We ran r2SCAN+rVV10 on one H2S molecule on free-standing monolayer h-BN with a triangular nine-atom hole (six B and three N) whose 9 rim atoms each carry one H (at the transition state for passing through) and found that its enlargement of the opening, measured as the mean in-plane movement of the guest's nearest neighbours away from it is 0.03 Å.